{"formula": "Cr1 Pt5", "case": "(010) thin film, about 12 Å thick, with Ir for the outermost Pt", "xc": "DFT-LDA", "DOS within ~0.2 eV of EF [states/eV per atom]": 1.177, "DOS spin polarization near EF [%]": 26.89, "max. atomic spin moment ms [μ_B]": 1.482}
{"formula": "Lu1 O12 Sr5", "sg": "Cm", "case": "close pair", "xc": "HSE06 hybrid DFT", "remark": "doubtful: it includes the strain energy of another functional's geometry", "defect pairing energy (negative when pairing is favourable) [eV]": -0.519}
{"formula": "Ag4 Au3 Sn2", "sg": "C2/m", "xc": "vdW-DF-C09", "DOS within ~0.4 eV of EF [states/eV per atom]": 0.310}
{"formula": "Mg2Al2Se3Te2", "sg": "P-3m1", "case": "sheet, 2 layers", "xc": "HSE06+D3", "valence band maximum below the vacuum level [eV]": 5.6}
{"formula": "Cl6 Cs2 Na1 U1", "sg": "Fm-3m", "xc": "HSE06 hybrid DFT", "calculated largest energy gap near the Fermi level [eV]": 3.663, "calculated E_LUMO − E_HOMO [eV]": 2.837, "max. atomic spin moment ms [μ_B]": 2.919}
{"formula": "Ni1 Pd1 Y6", "sg": "Pmc2₁", "case": "point defect Ti(Y) (site 2 of 4), 1 in 24", "xc": "vdW-DF2", "remark": "doubtful", "total spin moment ms of the cell [μ_B]": 0.005, "max. atomic spin moment ms [μ_B]": 0.006}
{"formula": "VNi2Ga", "sg": "I4/mmm", "xc": "DFT (PBEsol)", "calculated electronic band gap [eV]": 0.0}
{"formula": "HfTi2VSe8", "sg": "P2/m", "xc": "BEEF-vdW", "net magnetization [μB per atom]": 0.1}
{"formula": "Hg1 K2 Si1 Te4", "sg": "I-42m", "xc": "r2SCAN meta-GGA", "lattice parameter along the a axis [Å]": 8.617, "lattice parameter c [Å]": 7.272}
{"formula": "Bi1 Ga2 Ir4 Nb4 Sb1", "sg": "I-4", "xc": "PBE0", "calculated electronic band gap [eV]": 1.7}
{"formula": "Ge1 Mo1 Ru1", "sg": "P-6m2", "case": "(11-20) facet, 4.2 Å film", "xc": "r2SCAN meta-GGA", "work function Φ [eV]": 4.5}
{"formula": "Hg3 Te5 Zn2", "sg": "I-4m2", "case": "(100) facet, 8.9 Å film", "xc": "Stillinger-Weber (force field)", "γ_surf [J/m^2]": 0.5}
{"formula": "S1 Se7 Ta4", "sg": "Pm", "xc": "r2SCAN+D3(BJ)", "remark": "doubtful: the cells may differ in a second way, such as a distortion that only some of them made, so their differences needn't come from the stated change", "DOS within ~0.4 eV of EF [states/eV per atom]": 0.509, "enthalpy of mixing ΔH_mix from the R3m end members TaSe₂ and TaS₂ [meV per atom]": 0.397}
{"formula": "Ge1 Hf2", "sg": "I4/mcm", "case": "(101) facet, 6.1 Å film", "xc": "DFT (PBEsol)", "DOS within ~0.2 eV of EF [states/eV per atom]": 0.949}
{"formula": "C3 N4 Si1", "sg": "Pm", "xc": "PET-MAD-S 1.6 (machine-learned potential)", "E_form [eV/atom]": 0.2}
{"formula": "C2 W1 Y1", "sg": "Pnma", "case": "(110) facet, 5.8 Å film", "xc": "HSE06 hybrid DFT", "remark": "doubtful: it includes the strain energy of another functional's geometry", "γ_surf [J/m^2]": 2.4}
{"formula": "Cu1 Ga1 V2", "sg": "P2₁/m", "case": "(010) facet, 6.2 Å film", "xc": "DFT (PBEsol)", "work function Φ [eV]": 4.1}
{"formula": "Al3 Cu1 Hf1 Ni1 Pd1 Zr2", "sg": "Pm", "xc": "DFT (PBEsol)", "volume [Å3/atom]": 16}
{"formula": "Ag1 Fr4 Na3 S4", "sg": "C2/m", "xc": "DFT (PBEsol)", "volume [Å3/atom]": 35}
{"formula": "Ta6W", "sg": "C2/m", "xc": "PET-OMAD-S (machine-learned potential)", "volume [Å3/atom]": 17}
{"formula": "Ag1 Pd2 Y5", "sg": "Fmmm", "case": "point defect V(Pd)⁰, 32-atom cell, from the pure elements", "xc": "PET-OMAD-S (machine-learned potential)", "E_form [eV]": 2.4}
{"formula": "Ba1 Ca2 P2", "sg": "P-3m1", "xc": "r2SCAN meta-GGA", "calculated direct gap Eg,dir [eV]": 1.822}
{"formula": "Nb1 Ta4", "sg": "I4/m", "case": "(001) facet, 8.2 Å film", "xc": "r2SCAN meta-GGA", "work function Φ [eV]": 3.7}
{"formula": "Sc15TaAg8Zn8", "sg": "I4mm", "xc": "r2SCAN meta-GGA", "lattice parameter along the a axis [Å]": 9.521, "lattice parameter c [Å]": 13.38}
{"formula": "In2 Te1", "sg": "P-3m1", "xc": "r2SCAN meta-GGA", "E_form [eV/atom]": -0.3, "observed": "In2 Te1 (orthorhombic, Pnnm): formation enthalpy = -79.9 kJ/mol (298 K)"}
{"formula": "O4 Ti1 V1", "sg": "C222₁", "case": "(110) facet, 9.2 Å film", "xc": "HSE06 hybrid DFT", "net magnetization [μB per atom]": 0.2}
{"formula": "Ga6NP4As", "sg": "R3", "xc": "r2SCAN meta-GGA", "volume [Å3/atom]": 19}
{"formula": "Mo2 S3 Se3 Ti1", "sg": "Cm", "case": "2D form, 2 layers", "xc": "DFT-LDA", "remark": "doubtful", "conduction band minimum below the vacuum level [eV]": 5.9}
{"formula": "Al3 Sc2 Zn1", "sg": "R-3m", "xc": "DFT (PBEsol)", "DOS within ~0.4 eV of EF [states/eV per atom]": 0.681}
{"formula": "Ge1 Hf1 O8 Ti2", "sg": "Immm", "case": "(010) facet, 9.7 Å film", "xc": "r2SCAN meta-GGA", "conduction band minimum below the vacuum level [eV]": 5.7}
{"formula": "Cd1 Mg2 O4 Zn1", "sg": "Cm", "case": "(010) facet, 5.0 Å film", "xc": "r2SCAN+rVV10", "valence band maximum below the vacuum level [eV]": 5.8}
{"formula": "Ir1 Mg1 P1", "sg": "Pnma", "xc": "r2SCAN+SOC", "DOS within ~0.4 eV of EF [states/eV per atom]": 0.297}